Calculated properties

HgCr2Se4 (mercury chromium selenide) (#141), Au replacing Hg, sublattice concentration 1/4 / r2SCAN+rVV10 (remark: doubtful: it includes the strain energy of another functional's geometry) / substitution energy: 0.78 eV
Ag2FeSnS4 (#42), Bi replacing Sn, sublattice concentration 1/4 / HSE06 (remark: doubtful: it includes the strain energy of another functional's geometry) / substitution energy: 1.74 eV
B20 ruthenium monosilicide, Te replacing Si, sublattice concentration 1/16 / HSE06 (remark: doubtful: it includes the strain energy of another functional's geometry) / substitution energy: 3.72 eV
TaNi3 (#223), Ti replacing Ta, sublattice concentration 1/8 / r2SCAN+SOC (remark: doubtful: it includes the strain energy of another functional's geometry) / substitution energy: -0.08 eV
Na3Mn2SbO6 (C2/m), Pb substituting for Mn, 1 in 6 / HSE06 / substitution energy: 3.50 eV
Ba2TiRuO6 (#139), Sr replacing Ba, sublattice concentration 1/6 / BEEF-vdW (remark: doubtful: it includes the strain energy of another functional's geometry) / substitution energy: -0.06 eV
wurtz-stannite Cu2HgSiSe4, Sb replacing Hg, sublattice concentration 1/4 / r2SCAN+SOC (remark: doubtful: it includes the strain energy of another functional's geometry) / substitution energy: 1.72 eV
ordered PtSe1.5Te0.5 (#10), As replacing Te, sublattice concentration 1/4 / SevenNet-l3i5 (machine-learned potential) (remark: doubtful: it includes the strain energy of another functional's geometry) / substitution energy: 0.19 eV
Ge2As2Te5 (#164), Cd replacing Ge, sublattice concentration 1/8 / r2SCAN+rVV10 / substitution energy: -0.65 eV
K2Pb2O3 (#199), Sn replacing Pb, sublattice concentration 1/8 / HSE06 (remark: doubtful: it includes the strain energy of another functional's geometry) / substitution energy: -0.70 eV
Hg3Se2Te (Pmm2), In substituting for Hg (site 4 of 4), 1 in 12 / PBEsol+D3(BJ) (remark: doubtful) / substitution energy: -0.42 eV
YAg8Al4 (#12), Pb replacing Ag (12-fold site), sublattice concentration 1/16 / GGA-PBEsol / substitution energy: 1.19 eV
Zr2VMnGe2 (#115), Cu replacing Mn, sublattice concentration 1/4 / GGA-PBEsol (remark: doubtful) / substitution energy: 0.41 eV
AuCuInSn3 (#156), Bi replacing Sn (site 4 of 6), sublattice concentration 1/18 / LDA (remark: doubtful: it includes the strain energy of another functional's geometry) / substitution energy: 0.29 eV
Y2PdSe (#166), Te replacing Se, sublattice concentration 1/7 / MS1 (remark: doubtful: it includes the strain energy of another functional's geometry) / substitution energy: 0.81 eV
SbTeBr (#156), S replacing Te, sublattice concentration 1/9 / r2SCAN+D3(BJ) / substitution energy: -0.11 eV
Al7N2As5 (#8), Te replacing As (site 3 of 3), sublattice concentration 1/10 / SevenNet-0 (machine-learned potential) / substitution energy: 0.18 eV
Ta2NbW4 (Cm), V substituting for Ta (8-fold site), 1 in 8 / r²SCAN / substitution energy: 0.08 eV
Mg2YPt9 (#123), Sn replacing Mg, sublattice concentration 1/4 / HSE06 / substitution energy: 0.37 eV
SrMnF5 (C2/c), Br substituting for F (site 1 of 3), 1 in 20 / WC (remark: not the ground state; doubtful: it includes the strain energy of another functional's geometry) / substitution energy: 2.76 eV
Ir5Al (#65), Fe replacing Ir (site 1 of 3), sublattice concentration 1/30 / HSE06 / substitution energy: 0.00 eV
Sc5GaN6 (#12), Pb replacing Sc (site 2 of 3), sublattice concentration 1/15 / r²SCAN / substitution energy: 7.74 eV
LaAu4ZnAl2 (#166), Ga replacing Zn, sublattice concentration 1/4 / MACE-MPA-0 (machine-learned potential) / substitution energy: 0.24 eV
ZrSnS3Se (#12), In replacing Sn (next to 4 S and 2 Se), sublattice concentration 1/4 / vdW-DF-cx (remark: doubtful: it includes the strain energy of another functional's geometry) / substitution energy: 0.40 eV
HgZn3Se2Te2 (#160), In replacing Zn (site 2 of 3), sublattice concentration 1/12 / TM (remark: doubtful: it includes the strain energy of another functional's geometry) / substitution energy: 0.81 eV
Y6NiIn2 (P-62m), Zr substituting for Y (14-fold site), 1 in 18 / PET-OMat-S (machine-learned potential) / substitution energy: 0.26 eV
Pd3AuTe8 (#12), Cu replacing Au, sublattice concentration 1/4 / HSE06 / substitution energy: 0.04 eV
Mg4RhCu3 (P4/mmm), Fe substituting for Rh, 1 in 4 / r2SCAN+rVV10 / substitution energy: 2.03 eV
Hf4C2SbAs (#187), Nb replacing Hf (site 1 of 2), sublattice concentration 1/16 / r2SCAN+SOC / substitution energy: 0.62 eV
hexagonal WSi2 (P6222), Mo substituting for Si, 1 in 18 / PET-MAD-S 1.6 (machine-learned potential) / substitution energy: 2.00 eV
ZrTa2 (#194), Hf replacing Ta (6-fold site), sublattice concentration 1/24 / r2SCAN+D3(BJ) (remark: doubtful: it includes the strain energy of another functional's geometry) / substitution energy: 0.56 eV
CaSb2 (calcium diantimonide) (#70), Ga replacing Sb (next to 4 Ca and 8 Sb), sublattice concentration 1/16 / HSE06 / substitution energy: 0.41 eV